| crystal | symmetry | system | method | result |
|---|---|---|---|---|
| 1T-titanium(IV) selenide | P-3m1 | - | PBEsol+DMFT | largest local d moment surviving at long times in the paramagnet 0.072 μB; max. instantaneous d moment 1.468 μB; quasiparticle mass enhancement factor m*/m_b 1.099 |
| hexagonal Mn₃Ge | - | uniaxially strained by -1.5% along [0001] | PBEsol+DMFT | largest local d moment surviving at long times in the paramagnet 3.037 μB; max. instantaneous d moment 3.335 μB |
| Y3Co2Ga | P4/mmm | -0.75% biaxial strain in the (001) plane | PBEsol+DMFT | largest local d moment surviving at long times in the paramagnet 0.590 μB; max. instantaneous d moment 1.534 μB; quasiparticle mass enhancement factor m*/m_b 2.161 |
| wolframite-type indium orthovanadate | - | - | PBEsol+DMFT | largest local d moment surviving at long times in the paramagnet 0.000 μB; max. instantaneous d moment 1.453 μB |